First-principles data

Calculations on Zn2CdPb4STe6 (space group Cm, No. 8) with DFT (r2SCAN) yield a crystal density of 6.758 g cm⁻³, a nearest-neighbor distance averaged over all atoms of 2.755 Å, a cell length a of 18.36 Å, a b-axis lattice constant of 4.442 Å, a lattice parameter c of 11.58 Å and a conventional-cell β of 103.3 degrees.

Calculations on Y4Zn2Al (space group R-3m, No. 166) with hybrid DFT (HSE06) yield a density of states within about 0.2 eV of the Fermi energy of 0.786 states/eV per atom, an arithmetic mean of the Voigt and Reuss shear moduli of 25.68 GPa, a polycrystalline Young's modulus (Hill) of 65.49 GPa, an elastic tensor component C11 of 86.65 GPa, an elastic tensor component C12 of 44.43 GPa and an elastic tensor component C13 of 21.09 GPa.

Calculations on W2Mo2Se3Te5 (space group Cm, No. 8) (at 8 GPa) with evGW0@r²SCAN yield a calculated min. direct gap of 1.250 eV.

With DFT (r2SCAN), we obtain for Ge5Se7 (space group C2/m, No. 12) (under uniaxial strain of +3% in the [100] direction) an average volume per atom of 24.7 Å3/atom.

With hybrid DFT (HSE06), we obtain for CaMn2O3 (space group Cmmm, No. 65) a density of states within about 0.2 eV of the Fermi energy of 0.139 states/eV per atom, a spin polarisation near the Fermi level of -36.58 % and a highest spin magnetic moment among all atomic sites of 3.979 μB.

With PET-OMAD-S (machine-learned potential), we obtain for Cd4ZnSTe4 (space group R3m, No. 160) (remark: without LO-TO splitting) a highest-frequency Γ mode without LO–TO splitting of 269 cm^-1.

With DFT (r2SCAN), we obtain for NbRu4Al3 (space group Cmmm, No. 65) an enthalpy of formation of -0.76 eV atom⁻¹.

Calculations on C2H6Hg (space group P21/c, No. 14) (+1.12% [001]/[010] shear strain) with DD-r²SCANH yield a calculated E_gap of 6.79 eV.

With DFT-PBEsol, we obtain for lanthanum yttriate (space group P-6m2, No. 187) (+1.6% (0001) biaxial strain, out-of-plane dimension fixed) a CBM effective mass of 0.53 mₑ.

With SevenNet-l3i5 (machine-learned potential), we obtain for Zn2Ga3AlIn2 (space group Immm, No. 71) an enthalpy of formation of 0.09 eV atom⁻¹.

With hybrid DFT (HSE06), we obtain for Mg3Pd4Cd2 (space group P-3m1, No. 164) a density of states within about 0.2 eV of the Fermi energy of 0.287 states/eV per atom.

With r²SCAN+D3(BJ), we obtain for Zr5S2Se4Te4 (space group P3m1) an average volume per atom of 27.0 Å3/atom.

Calculations on HfNb3Si2C6 (space group P3m1, No. 156) with DFT (r2SCAN) yield an average volume per atom of 13.2 Å3/atom.

Calculations on PtTa2Te6 (space group C2/m, No. 12) (at 2 GPa) with rev-vdW-DF2 yield an average volume per atom of 25.9 Å3/atom.

Calculations on MgNa2SnSe4 (space group I-4, No. 82) (constrained to the MgAg2SnSe4 lattice) with DFT (r2SCAN) yield a CBM effective mass of 0.33 mₑ.

Calculations on Mn4Co8Ge3Si (space group R-3m, No. 166) with DFT-PBEsol yield a density of states within about 0.4 eV of the Fermi energy of 0.396 states/eV per atom, a spin polarisation near the Fermi level of 62.86 % and a highest spin magnetic moment among all atomic sites of 2.999 μB.